First-principles data

Compound & System & Theory & Remark & Energy gained by moving H from an interstitial site 5.0 Å into Al0.25Ga0.75N to the bound site, E_F at the conduction-band edge of Al0.25Ga0.75N [eV] \\
\hline
Si on Ga's site with added H near the interface of Al2O3 on Al0.25Ga0.75N(0001) & 3.4 Å from the Al2O3/Ga-face Al0.25Ga0.75N(0001) interface (interface 1), on the Al0.25Ga0.75N side & HSE06 & one site in one model; not checked against measurements & 0.49 \\